GeSi2Sn in P3m1, +1.5% uniaxial strain along [11-20]; DFT-LDA; volume: 23.7 Å³ per atom